Hf6RhTe2 in P-62m was studied in r2SCAN, where its real part of the dielectric constant at a wavelength of 633 nm equals -1.3 and its Im(ε) at 633 nm equals 21.
TmAcWO$_6$ in P312 was studied in r2SCAN shifted to the HSE06 gap, where its long-wavelength index of refraction equals 2.02, its optical permittivity ε$_{opt}$ equals 4.08, its real refractive index (589 nm) equals 2.07, its long-wavelength Δn equals 0.050, its Δn(589 nm) equals 0.053 and its Abbe coefficient equals 28.